Calculated properties

crystal & space group & case & method & result \\
\hline
TiAl & P-6m2 & - & PBEsol & density of states within about 0.4 eV of the Fermi level 1.096 states/eV per atom \\
orthorhombic ordered Sn$_{0.5}$Ge$_{0.25}$Si$_{0.25}$ & Pmm2, orthorhombic & As at the Sn position (next to 2 Ge and 2 Sn), under +0.5% of biaxial strain in the (001) plane ({001} on the underlying tetragonal axes), 25% As & PBE & density of states within about 0.4 eV of the Fermi level 0.334 states/eV per atom \\
trigonal Ta$_2$WNb$_3$C$_3$N$_3$ & P31m, trigonal & neutral N self-interstitial, 36-atom cell & r2SCAN & density of states within about 0.4 eV of the Fermi level 0.300 states/eV per atom \\
Ru2Co5Ge2Si2 & P3m1 & - & LAK & density of states within about 0.4 eV of the Fermi level 0.690 states/eV per atom; spin polarisation near the Fermi level -31.07 %; largest spin moment on one atom 2.125 μB \\
hexagonal Mg$_6$LuSc & P$\bar{6}$m2, hexagonal & - & PBEsol & density of states within about 0.4 eV of the Fermi level 0.764 states/eV per atom \\
trigonal TiNbC & P3m1, trigonal & Zr at the Nb position, 1 in 9 & PBE & density of states within about 0.4 eV of the Fermi level 0.813 states/eV per atom \\
cubic CaTaFe$_4$ & F$\bar{4}$3m, cubic & neutral Fe on the Ta site, 24-atom cell & PBEsol & density of states within about 0.4 eV of the Fermi level 0.855 states/eV per atom; spin polarisation near the Fermi level 0.12 %; net spin moment of the cell 26.99 μB; largest spin moment on one atom 2.790 μB \\
TiCrN2 & P4/mmm & - & r2SCAN & density of states within about 0.4 eV of the Fermi level 0.315 states/eV per atom; spin polarisation near the Fermi level -17.18 %; largest spin moment on one atom 2.674 μB \\
hexagonal ordered Ta$_{0.5}$Nb$_{0.5}$C & P$\bar{6}$m2, hexagonal & - & optB88-vdW & density of states within about 0.4 eV of the Fermi level 0.722 states/eV per atom \\
hexagonal Al$_3$Si & P6$_3$/mmc, hexagonal & - & PBE & density of states within about 0.4 eV of the Fermi level 0.443 states/eV per atom; highest zone-centre vibration of the computed cell 333.4 cm⁻¹ \\
orthorhombic Li$_3$Ag$_3$Sn$_2$ & Pmm2, orthorhombic & neutral Sn self-interstitial, under -1% of biaxial strain in the (001) plane (on the ordered crystal's own axes), 32-atom cell & LDA & density of states within about 0.4 eV of the Fermi level 0.240 states/eV per atom \\
tetragonal W$_2$B & I4/mcm, tetragonal & neutral H interstitial, 24-atom cell & r2SCAN & density of states within about 0.4 eV of the Fermi level 0.481 states/eV per atom \\